{"compound": "dissociation of adsorbed HBr into adsorbed Br and H on Mo(321)", "method": "optB88-vdW//rev-vdW-DF2", "remark": "the same calculation in rev-vdW-DF2 missed its lab check; the saddle is mainly another motion than the bond's breaking", "energy barrier for the surface reaction from the adsorbed initial state [eV]": 0.11, "apparent activation energy relative to the gas-phase reactant [eV]": -0.49}
{"compound": "bond cleavage in CH₃OH* yielding CH₂OH* and H* on the (0001) facet of Ru after preadsorption of 1.9 C5H4Et per nm²", "system": "1.59 nm² cell", "method": "optB88-vdW//rev-vdW-DF2", "remark": "the same calculation in rev-vdW-DF2 missed its lab check on clean surfaces' barriers", "energy barrier for the surface reaction from the adsorbed initial state [eV]": 0.84, "reverse barrier referenced to the products adsorbed separately [eV]": 0.95}